At the DFT-PBEsol level, Mn2Fe5Co (P3m1) shows a DOS near EF (about ±0.2 eV) of 1.244 states/eV per atom, an isotropic shear modulus μ (Hill approximation) of 188.4 GPa, a Young's modulus E in the Hill approximation of 472.2 GPa, a single-crystal elastic constant C11 of 568.7 GPa, a single-crystal elastic constant C12 of 210.0 GPa and a single-crystal elastic constant C13 of 166.6 GPa.

According to DFT-PBEsol, Sc at the Zr position (site 2 of 3) in ordered Hf0.5Zr0.5C (P3m1) (1/9 substitution) has a DOS near EF (about ±0.4 eV) of 0.166 states/eV per atom.

According to DFT-HSE06, Ge at the Al position in InGa2AlSb4 (indium gallium aluminum antimonide) (I-4) (1/4 substitution) has a calculated widest DOS gap near the Fermi level EF of 0.321 eV and a calculated E_LUMO − E_HOMO of 0.000 eV.

At the rMS-RPBEl level, Cs2GeF2Br2Cl2 (Fmmm) (remark: doubtful: it includes the strain energy of another functional's geometry) shows an E_f of -1.7 eV/atom.